Simulation summary

- the gas-phase reaction MoOF4 + HOSiH2OSiH2OH → Mo(OSiH2OSiH2OH)(OH)F4, second reactant: a molecular model of a pair of neighbouring silanols; surface modeled: silica: r2SCAN-D4//ωB97X-D3(BJ) (ωB97X-V for some structures) (remark: not checked against measurements; a proton relay through the neighboring OH wasn't searched, and can be far lower) activation enthalpy at 298 K (from separated reactants, singlet path) 54.3 kJ/mol